Formula	System	Functional	Remark	Al 2p3/2 core-level shift with respect to the substrate line [eV]
bare α-Al2O3(0001)	surface Al atom (bonded to 5 O; 1.5 Å below the adsorbate-free surface's top heavy atom) beside the adsorbed product of the step BCl3 → BCl2* + Cl*, coverage 0.73 per nm²	PBEsol ΔSCF on r2SCAN+rVV10 geometries	its lab check passed, but had no case like this; the product may have lower forms	0.14